- Si₃N₄, N knock-on, β-Si₃N₄, PKA on a threefold axis and bonded to 3 Si, 182-atom supercell, 0 K, recoil direction ~3° from [1̄010], 50° from the direction to a bonded neighbor, impact parameter 1.3 Å with the Si atom 1.1 Å ahead: r²SCAN molecular dynamics greatest kinetic energy of any other atom (after a recoil of 11.9 eV) 1.4 eV, greatest kinetic energy of any other atom (after a recoil of 13.1 eV) 2.0 eV, greatest kinetic energy of any other atom (after a recoil of 14.3 eV) 0.9 eV, greatest kinetic energy of any other atom (after a recoil of 17.2 eV) 3.1 eV, greatest kinetic energy of any other atom (after a recoil of 20.6 eV) 5.5 eV, greatest kinetic energy of any other atom (after a recoil of 22.6 eV) 6.4 eV
- SiC [P6₃mc], Si knock-on, 4H, [0.71 0.07 -0.78 1] PKA from one of the symmetry-inequivalent sites, CN = 4 (C), 192-atom box, 0 K, 22° off a NN direction, impact parameter b = 0.7 Å for C at 1.8 Å downrange: r²SCAN molecular dynamics greatest kinetic energy of any other atom (after a recoil of 42.8 eV) 15.9 eV, greatest kinetic energy of any other atom (after a recoil of 51.4 eV) 18.9 eV, greatest kinetic energy of any other atom (after a recoil of 61.6 eV) 22.2 eV, greatest kinetic energy of any other atom (after a recoil of 67.5 eV) 24.0 eV, greatest kinetic energy of any other atom (after a recoil of 74 eV) 26.0 eV
- SiGe [F4̄3m], Ge knock-on, T = 0 K, N = 144 atoms, CN = 4 (Si), PKA direction [0.75 0.4 1], 54° off the PKA→Si bond vector, impact parameter b = 1.3 Å to Ge 3.7 Å ahead: r²SCAN molecular dynamics greatest kinetic energy of any other atom (after a recoil of 20.6 eV) 1.8 eV, greatest kinetic energy of any other atom (after a recoil of 22.6 eV) 2.1 eV, greatest kinetic energy of any other atom (after a recoil of 24.8 eV) 2.4 eV